| Compound | Symmetry | System | Functional | Bulk modulus [GPa] | experiment |
|---|---|---|---|---|---|
| ordered Mg$_{0.5}$Cd$_{0.5}$Se | P3m1 | - | PBEsol | 50 | - |
| Ir1 Pd1 | P4/mmm | - | PET-OMAD-S (machine-learned potential) | 277 | - |
| 3C-SiC | F-43m | +1% uniaxial strain along [001] | PBEsol | 218 | unstrained SiC (cubic, F-43m): bulk modulus 210 GPa (polycrystal, 293 K) |
| C1 Mo1 W1 | R3m | - | SevenNet-l3i5 (machine-learned potential) | 240 | - |
| N1 Nb1 Ta1 | P4/nmm | - | PET-OMat-S (machine-learned potential) | 248 | - |
| defect chalcopyrite zinc aluminum telluride | - | - | PET-OMAD-S (machine-learned potential) | 32 | - |
| B2 TaMo | - | - | PET-OMAD-S (machine-learned potential) | 215 | - |
| full-Heusler ZrNi$_{2}$In | - | - | PBEsol | 157 | - |